Within r2SCAN meta-GGA, the (001) surface of Cu2MgSiSe2S2 [Fmm2] (ending in half a plane of Cu over 2 Se, from the bulk band edges) is found to have an ionization potential of 4.99 eV.
The (10-2) surface plane of SbAs3Te6 [P21/m] (Te-terminated, with SbTe beneath) was studied in r2SCAN+rVV10, where its directionally averaged tensile surface stress equals 0.2 N/m.
Within HSE06 hybrid DFT, the (11-20) surface plane of delafossite silver indium oxide [R-3m] (AgInO2-terminated, with AgInO2 beneath, from the bulk band edges) is found to have an ionization potential of 5.71 eV.
Within r2SCAN+rVV10 with HSE06 band edges, Al vacancy in GaAlSb2 [P-4m2] is found to have a no. of unpaired electrons for defect charge -1 of 0.00, a no. of unpaired electrons for defect charge -2 of 1 and a no. of unpaired electrons for defect charge -3 of 0.00.
A missing Ca atom in Ca3BN3 [P4/mmm] (Wyckoff site 2h, x = 0.5, y = 0.5, z = 0.28, growth conditions giving the lowest defect formation energy) was studied in r2SCAN with HSE06 band edges, where its midgap formation energy equals 2.05 eV.
A S substitutional on F in SrVO2(SeO3)F [Pbca] was studied in r2SCAN with HSE06 band edges (remark: further charges may be stable), where its zero-phonon energy for hole capture at a centre of charge -1 equals 2.28 eV, its Franck–Condon shift for hole capture at charge -1 equals 0.95 eV, its mean phonon energy Eph for capture of a hole by the -1 charge state equals 51 meV, its classical energy barrier for hole capture by multiphonon emission at charge -1 equals 0.46 eV, its PL peak position for radiative hole capture by the -1 charge state equals 1.33 eV and its emission bandwidth at room temperature for hole capture by a center of charge -1 equals 0.60 eV.
Within r2SCAN meta-GGA, the (001) surface of La2BiCuS5 [Pnma] (ending in Cu over S, from the bulk band edges) is found to have an electron affinity (EA) of 3.89 eV.
Within r2SCAN with HSE06 band edges, a missing K atom in K5Y2Si4O13F [P21/m] (Wyckoff 2e, fractional coordinates (0.3, 0.25, 0.49), defect formation energy minimized over allowed chemical potentials) (remark: further charges may be stable) is found to have a midgap formation energy of -0.59 eV.
Within r2SCAN with HSE06 band edges, a N substitutional on O in sodium zinc phosphate [P21/c] (Wyckoff 4e, fractional coordinates (0.31, 0.64, 0.09), defect formation energy minimized over allowed chemical potentials) is found to have a midgap formation energy of 2.39 eV.
The (103) surface plane of scandium sesquisulfide [Fddd] (Sc2S3-terminated, with Sc2S3 beneath, from the bulk band edges) was studied in HSE06 hybrid DFT, where its electron affinity (EA) equals 4.14 eV.
Within HSE06 hybrid DFT, the (31-1) surface of Rb2LiVCl6 [C2/m] (ending in 2 Cl over Rb2LiVCl2, from the bulk band edges) is found to have an electron affinity (EA) of 4.70 eV.
The (100) surface plane of NiPtSe4 [P2/m] (Se-terminated, with Se and NiPt beneath) was studied in r2SCAN+rVV10, where its cleavage energy Ecl equals 31.3 meV Å⁻² and its directionally averaged tensile surface stress equals 0.9 N/m.